Computed values

compound  case  method  remark  ionisation energy (mean of both faces) [eV]  electron affinity (mean of both faces) [eV]  computed band gap (counting any surface states) [eV]
isolated slab with 6 metal-atom layers built from bulk Fm-3m HfO2 in the (100) orientation  with 1 H2O taken up on each face per 25 Å² cell  one-shot HSE06 on r2SCAN+rVV10 orbitals and geometries  not checked against measurements; the film left that phase as it relaxed, and what it became depends on the search; sensitive to the arrangement of H; the k-mesh can miss a band edge  7.54  1.59  5.95